Formula; Case; Theory; Remark; Electric quadrupole coupling constant C_Q of the O-17 nucleus [MHz]
amorphous InGaZnO4 of low density (5.53 g/cm³); O atom (bonded to 3 In and 1 Zn at 1.95 to 2.46 Å), defect-free, quenched sample 1; r²SCAN with semicore states; "such values missed their lab check; a learned potential made the glass"; 2.53